Computed values

## amorphous InGaZnO_x (In/Ga/Zn molar ratio 2/1/1), O atom (bonded to 1 In, 2 Ga and 1 Zn at 1.83 to 2.27 Å), pristine structure from quench run 3
DFT (r2SCAN) results
remark: such values missed their lab check; a learned potential made the glass; the sign means little, as η is near 1
quadrupole coupling C_Q of ¹⁷O: -3.49 MHz
field-gradient asymmetry η: 0.94